DFT results

Within HSE06 hybrid DFT, a Si atom occupying an O lattice site (Si<sub>O</sub>) (next to 2 Mo and 1 Zn) in Zn<sub>2</sub>Mo<sub>3</sub>O<sub>8</sub> in P6<sub>3</sub>mc (1 in every 16 substituted) is found to have a theoretical gap between filled and empty levels of 0.000 eV.